Calculated properties

With HSE, we obtain for In on Si's site in diamond cubic Si (space group Fd-3m) (net spin 1 μB at charge 0 and 0 μB at charge -1) (remark: depends on the cell's size; such energies were too low in their lab check) an E$_{em}$^vert (e⁻ capture, initial q = 0) of 0.97 eV, a vertical absorption energy for exciting an electron from the defect at charge -1 to the conduction band of 1.05 eV, a vertical luminescence energy for valence-band hole capture, initial defect charge -1 of 0.09 eV and a Franck-Condon photoionization energy for hole release from charge 0 of 0.17 eV.

Calculations on a Vac$_\text{Ge}$ center in zinc-blende SiGe (an ordered alloy, net spin 1 μB at charge -1 and 2 μB at charge -2) with HSE (remark: the same atoms are lower as another defect; the spin is unsure; such energies were too low in their lab check) yield an E$_{em}$^vert (e⁻ capture, initial q = -1) of 0.09 eV, a vertical absorption energy for exciting an electron from the defect at charge -2 to the conduction band of 0.45 eV, a vertical luminescence energy for valence-band hole capture, initial defect charge -2 of 0.64 eV and a Franck-Condon photoionization energy for hole release from charge -1 of 1.00 eV.

With HSE, we obtain for Te on O's site in monoclinic HfO2 (space group P21/c) (on the O site with 3 Hf neighbours at a mean 2.08 Å, net spin 1 μB at charge +1 and 0 μB at charge 0) (remark: it has rearranged away from the named sites; one charge is never the lowest (negative U); the host also self-traps holes; such energies were too low in their lab check) a vertical luminescence energy for valence-band hole capture, initial defect charge 0 of 1.69 eV and a Franck-Condon photoionization energy for hole release from charge +1 of 3.79 eV.

Calculations on a Te$_\text{O}$ center in baddeleyite (ZrO$_2$) (on the O site with 3 Zr neighbours at a mean 2.09 Å, net spin 0 μB at charge +8 and 1 μB at charge +7) with DD-r2SCAN (remark: it has rearranged away from the named sites; one charge is never the lowest (negative U); an unsure charge correction; such values missed their lab check) yield an E$_{em}$^vert (e⁻ capture, initial q = +8) of 1.48 eV.

With HISS, we obtain for a Pd$_\text{Ga}$ center in GaN (net spin 3 μB at charge 0 and 2 μB at charge -1) (remark: such values missed their lab check) an E$_{em}$^vert (e⁻ capture, initial q = 0) of 1.32 eV, a vertical absorption energy for exciting an electron from the defect at charge -1 to the conduction band of 2.36 eV, a vertical luminescence energy for valence-band hole capture, initial defect charge -1 of 1.70 eV and a Franck-Condon photoionization energy for hole release from charge 0 of 2.74 eV.

Calculations on a Zn$_\text{Si}$ center in α-quartz SiO$_2$ (space group P3$_2$21, no. 154) (net spin 2 μB at charge +2 and 1 μB at charge +1) with DD-r2SCAN (remark: it has rearranged away from the named sites; the same atoms are lower as another defect; the spin is unsure; such values missed their lab check) yield an E$_{em}$^vert (e⁻ capture, initial q = +2) of 6.84 eV, a vertical absorption energy for exciting an electron from the defect at charge +1 to the conduction band of 10.19 eV, a vertical luminescence energy for valence-band hole capture, initial defect charge +1 of 0.39 eV and a Franck-Condon photoionization energy for hole release from charge +2 of 3.74 eV.

With HISS, we obtain for a Vac$_\text{Si}$ center in sinoite (Si$_2$N$_2$O) (net spin 1 μB at charge +1 and 0 μB at charge 0) (remark: such values missed their lab check) an E$_{em}$^vert (e⁻ capture, initial q = +1) of 4.50 eV, a vertical absorption energy for exciting an electron from the defect at charge 0 to the conduction band of 6.84 eV, a vertical luminescence energy for valence-band hole capture, initial defect charge 0 of 0.59 eV and a Franck-Condon photoionization energy for hole release from charge +1 of 2.93 eV.

With HISS, we obtain for a Co$_\text{Ge}$ center in Ge (net spin 2 μB at charge -1 and 3 μB at charge -2) (remark: this level is far from its measurements; such values missed their lab check) an E$_{em}$^vert (e⁻ capture, initial q = -1) of 0.64 eV, a vertical absorption energy for exciting an electron from the defect at charge -2 to the conduction band of 0.76 eV, a vertical luminescence energy for valence-band hole capture, initial defect charge -2 of 0.30 eV and a Franck-Condon photoionization energy for hole release from charge -1 of 0.42 eV.